Calculated properties

Cs3RhClF5 (Cm), constrained to the Rb3RhClF5 lattice by DFT (r2SCAN) (remark: doubtful) → electron effective mass m* 3.44 m0
C18H14O2S2 (P-1), 4 GPa by MGGAC → electron effective mass m* 0.81 m0